When the (110) surface of CoPtNi2 (space group P4mm) (7.4 Å film) is calculated with r2SCAN meta-GGA (remark: doubtful: it includes the strain energy of another functional's geometry), the surface energy is 2.2 J/m².
We ran DFT (PBEsol) on a Si substitutional on Ge (SiGe) (next to 1 Ge and 4 Rh) in Rh$_{3}$IrY$_{2}$Ge$_{4}$ (space group C222) (1 in every 12 substituted) and found that its substitution energy is -0.6 eV.
When a Sr substitutional on K (SrK) in RuYKH$_{6}$ (space group F-43m) (1 in every 8 substituted) is calculated with r2SCAN meta-GGA, the substitution energy is -1.1 eV.
We ran r2SCAN-L on InBa$_{3}$O (space group Pm-3m) and found that its density of states within about 0.4 eV of the Fermi level is 0.795 states/eV per atom.
We ran r2SCAN meta-GGA on AgCu$_{3}$Sr$_{4}$Ba$_{4}$Sb$_{4}$ (space group P-43m) and found that its onset of strong absorption (10 per μm) is 0.775 eV, its reflectance at 589 nm is 37.90 %, its refractive index at 589 nm is 3.135, its extinction coefficient at 589 nm is 1.760, its refractive index at 193 nm is 0.839 and its extinction coefficient at 193 nm is 1.530.
We ran r2SCAN meta-GGA on a neutral vacancy on the Ru sublattice (VRu) (site 1 of 3) in RhRu$_{5}$ (space group P-6m2) (rhodium-rich, 54 atoms/cell) and found that its formation energy is 2.8 eV.
We ran HSE06 hybrid DFT on Zr3N2 (space group R3m) and found that its density of states within about 0.2 eV of the Fermi level is 0.548 states/eV per atom.
We ran DFT (PBEsol) on PtIr$_{2}$Fe (space group I-4m2) and found that its bulk modulus is 292 GPa.